Simulation summary

[HSE] In2TlKF4 (Pm) (remark: doubtful: it includes the strain energy of another functional's geometry): enthalpy of mixing ΔH_mix from the Pm end members KTl3F4 and KIn3F4 = -9.793 meV/atom